Crystal & Space group & Case & Method & Remark & Isotropic ¹³⁹La hyperfine coupling a [MHz] & Axial ¹³⁹La hyperfine coupling b (A∥ = a + 2b) [MHz] \\
\hline
hexagonal lanthana & P-3m1 & chromium at the lanthanum position (Cr_La), charge 0, spin 3/2, about Cs symmetry, nucleus: La with 7 O at 2.37 to 2.77 Å, 3.89 Å from the atom with the most spin, mean of 2 alike & r²SCAN on HSE06 geometries & hardly checked against measurements for such a metal; the isotropic part lacks core polarization & -1.77 & 0.24 \\